DFT results

1. ordered Ga0.5Al0.5As0.75Sb0.25 (space group Fmm2, No. 42): GGA-PBEsol polycrystalline P-wave velocity 4.995 km s⁻¹, vt (polycrystal) 2.852 km s⁻¹, Debye temperature from elastic constants 326.3 K
2. titanium tantalum nitride (Ti3TaN2) (space group Imm2, No. 44): GGA-PBEsol (remark: doubtful: the average over energy may be far from the value at the Fermi level itself, and can even change the other way) density of states N(E) averaged over approximately EF ± 0.2 eV 0.509 states/eV per atom
3. AgF (space group I4/mmm): rVV10 lowest q = 0 optical phonon frequency ν_opt (minus sign if imaginary) 19.51 1/cm
4. CsLaSe2O8 (space group P-3m1, No. 164): GGA-PBEsol (remark: without LO-TO splitting) highest phonon wavenumber at q = 0 (without LO–TO splitting) 945 1/cm
5. SiO2 (silicon(IV) oxide) (space group Pnma, No. 62): r²SCAN mass per unit volume 2.877 g cm⁻³, mean nearest-neighbor separation 1.648 Å, cell length a 5.213 Å, b-axis length 3.531 Å, c 7.537 Å, average nearest-neighbor distance at the 5-coordinate Si site 1.713 Å; vs experiment: SiO2 (phase not stated): density 2.65 g/cm³ (crystalline)
6. SnGe5S2Te4 (space group Cm, No. 8), +2% [100] uniaxial strain: r²SCAN lowest q = 0 optical phonon frequency ν_opt (minus sign if imaginary) 26.63 1/cm
7. cesium indium bromide (CsIn4Br5) (space group I4/m, No. 87): LAK (remark: doubtful: it includes the strain energy of another functional's geometry) formation energy per atom -1.25 eV atom⁻¹
8. AlB2-type YB2 (space group P6/mmm): MS0 density of states N(E) averaged over approximately EF ± 0.4 eV 0.296 states/eV per atom